- Ti4SnC2Te in P-6m2: r2SCAN meta-GGA Fermi-level density of states 0.47 per eV per atom